| compound | space group | system | theory | remark | result |
|---|---|---|---|---|---|
| Zn5Hg2Te7 | R3m | neutral Te_i center, 42-atom cell, from the pure elements | GAM | doubtful: it includes the strain energy of another functional's geometry | ΔEf 2.85 eV |
| (010)-oriented NiLi2O3 surface | C2/m | 12.6 Å film | DFT-HSE06 | doubtful: differences from other cells or methods may come from unequal k-meshes, smearings or other settings | ionization potential (IP) 6.57 eV |